P213 CoSi(110) on Pnma MoO3(100) by r2SCAN+rVV10 -> shortest nearest-neighbour distance across the interface 1.61 angstrom, interface dipole Δ -1.34 eV
Cd0.25Mg0.75S0.9375Se0.0625/Hg0.1875Zn0.5625Cd0.25S on GaAs(001) by HSE06+SOC -> band offset CBM(second layer) − CBM(first layer) -0.763 eV, band offset VBM(first layer) − VBM(second layer) -0.654 eV, calculated band gap E_g of the first layer 3.59 eV, calculated band gap E_g of the second layer 2.17 eV
ScAl₃N₄(010) [wurtzite (11-20)]/CuGaSe₂(103) by r2SCAN+rVV10 with HSE06 band edges -> band offset VBM(film) − VBM(substrate) -1.17 eV, band offset CBM(film) − CBM(substrate) 2.51 eV
4H-SiC with an a-MgZrO₃ overlayer by dielectric-dependent PBE0 (remark: a learned potential made the glass) -> calculated band gap of the dielectric 5.96 eV
I-42d CuGaTe2(110) on P42/mnm MgF2(101) by r2SCAN+rVV10 with HSE06 band edges -> band offset VBM(film) − VBM(substrate) 5.50 eV, band offset CBM(film) − CBM(substrate) -2.93 eV
MoS2 on SiH by HSE06 with r2SCAN's spin-orbit shift -> calculated band gap E_g of the bottom layer 2.91 eV, calculated band gap E_g of the top layer 2.07 eV
CuAu(101) on CaWO4(001) (scheelite structure) by r2SCAN+rVV10 with HSE06 band edges -> Schottky barrier to the conduction band 1.45 eV
cubic C(100)/TaON(100) by r2SCAN+rVV10 with HSE06 band edges -> band offset VBM(film) − VBM(substrate) 1.63 eV, band offset CBM(film) − CBM(substrate) 3.86 eV
RuSe₂(100) on top of MgSiAs₂(001) by r2SCAN+rVV10 -> work per unit area to separate the interface into two free surfaces 1.48 J/m^2, shortest nearest-neighbour distance across the interface 2.35 angstrom, interface dipole Δ -0.0348 eV
ditungsten boride (W₂B) [I4/mcm] by r2SCAN meta-GGA -> r²SCAN work of adhesion W_ad with MgO(001) 0.56 J/m^2
OsSi2 [Cmce] by r2SCAN meta-GGA -> heat of formation -0.48 eV per atom; vs measured: formation enthalpy = -24.6 kcal/mol (298 K)
P-421m BaTe3(001) on P-43m Cu3NbS4(100) by r2SCAN+rVV10 -> shortest nearest-neighbour distance across the interface 2.69 angstrom
NdSb(100)/InP(110) Schottky contact by r2SCAN+rVV10 with HSE06 band edges (remark: this method failed a lab check: a barrier's change between two metals on one substrate; 4f levels left out) -> Schottky barrier to the conduction band 0.284 eV, Schottky barrier to the valence band 1.10 eV
MgI₂/MoSeTe van der Waals heterostructure by r2SCAN+rVV10 -> binding energy E_b 12.1 meV/Å², interface spacing 3.90 angstrom, interface dipole Δ -0.0853 eV
Fm-3m AgCl(110) on I-42d CuGaS2(101), fit 2 by r2SCAN+rVV10 with HSE06 band edges -> band offset VBM(film) − VBM(substrate) -1.34 eV, band offset CBM(film) − CBM(substrate) -1.16 eV
Bi₂SiO₅(100)/HfS₃(001) by r2SCAN+rVV10 with HSE06 band edges -> band offset VBM(film) − VBM(substrate) -1.08 eV, band offset CBM(film) − CBM(substrate) 0.723 eV
LaOBr/PtSTe van der Waals heterostructure by r2SCAN+rVV10 with HSE06 band edges (remark: this method failed a lab check: barrier for holes) -> band offset VBM(bottom layer) − VBM(top layer) 2.99 eV
tetragonal GeO₂(100)/AuBr(001) by r2SCAN+rVV10 with HSE06 band edges -> band offset VBM(film) − VBM(substrate) -3.16 eV, band offset CBM(film) − CBM(substrate) -1.92 eV
Ta₂C(011̄1) on top of cubic La₂O₃(110) by r2SCAN+rVV10 (remark: this method failed a lab check: work of separation) -> work per unit area to separate the interface into two free surfaces 1.59 J/m^2
Sr(101̄1) on top of SiSe₂(010) by r2SCAN+rVV10 (remark: this method failed a lab check: work of separation) -> work per unit area to separate the interface into two free surfaces 2.14 J/m^2
1L HfS₂ in contact with Ru(0001) by r2SCAN+rVV10 -> ideal work of separation (unrelaxed) 1.64 J/m^2, interfacial separation d_int 2.11 angstrom, work function Φ of the contact 5.07 eV, VL shift on addition of the two-dimensional layer 0.0185 eV
F-43m AlSb(110) on P-3m1 MgCl2(0001) by r2SCAN+rVV10 with HSE06 band edges -> band offset VBM(film) − VBM(substrate) 3.90 eV, band offset CBM(film) − CBM(substrate) -1.55 eV
Mg2 Se1 Te1 [R3m] by HSE06 with spin-orbit coupling where it matters, at 300 K -> m*_DOS,e (HSE06) 0.21 m₀
La₂GeI₂ (2L) by r2SCAN+rVV10 (remark: this method failed a lab check: normal stiffness) -> interlayer normal stiffness 29.2 GPa/nm